1. alpha-aluminium oxide [R-3c], interstitial Al, charge -2, spin 1/2, about C3 symmetry, nucleus: Al with 3 O at 1.89 Å, part of the defect and with the most spin: HSE06 hybrid DFT (remark: the state is in doubt; the isotropic part lacks core polarization) aluminum-27 A-tensor principal value closest to zero 387 MHz, intermediate-magnitude principal value of the ²⁷Al hyperfine tensor 387 MHz, ²⁷Al principal hyperfine constant Aii (largest in magnitude) 533 MHz
2. w-aluminium nitride, C interstitial, charge +1, spin 1/2, about Cs symmetry, nucleus: Al with 4 N at 1.85 to 1.91 Å, 1.91 Å from the atom with the most spin: HSE06 hybrid DFT (remark: the isotropic part lacks core polarization) aluminum-27 A-tensor principal value closest to zero -4.49 MHz, intermediate-magnitude principal value of the ²⁷Al hyperfine tensor -5.79 MHz, ²⁷Al principal hyperfine constant Aii (largest in magnitude) -7.23 MHz